When Mn3CP (space group Cmcm) is calculated with DFT-r2SCAN, the mean Mn Bader volume is 9.7 Å3, the mean C Bader volume is 9.9 Å3 and the mean P Bader volume is 16.1 Å3.